D023 TiAl3 (space group I4/mmm), (100) surface, 3.9 Å film
functional: PBE
γ_surf: 1.73 J m-2

hexagonal-diamond germanium, point defect Al_Ge, 2.08% Al doping, +2.4% biaxial strain in the (0001) plane
functional: PBE
calculated energy gap between occupied and unoccupied states: 0.000 eV

Li3Mg5 (space group Im-3m)
functional: r²SCAN+D3(BJ)
D(E) averaged from about 0.4 eV below to about 0.4 eV above E_F: 0.314 states/eV per atom
mixing energy relative to Li and Mg in the Im-3m structure: -61.47 meV per atom

CdZn2S3 (space group No. 119), neutral point defect O_i, 30-atom supercell, elemental reference states
functional: r²SCAN+rVV10
remark: doubtful: it includes the strain energy of another functional's geometry
defect formation enthalpy ΔH_f: -0.01 eV

CoCuSi2 (space group Pmc21), Ni substituting for Co, 1 in 8
functional: SevenNet-0 (machine-learned potential)
remark: doubtful: it relaxed to a cell whose proportions differ from the given one's by over 8%
ΔE_sub: 0.23 eV

Cu2NiSn (space group Cmcm), (001) surface, 6.5 Å film
functional: BLYP
remark: doubtful
D(E) averaged from about 0.2 eV below to about 0.2 eV above E_F: 0.593 states/eV per atom

Rb3Ge3BrCl2I6 (space group No. 8)
functional: PBEsol
directionally averaged hole effective mass (harmonic mean): 0.062 m_0

LuYO3 (space group No. 156), (11-20)-oriented surface, 3.6 Å thick
functional: BLYP
electron affinity: 1.83 eV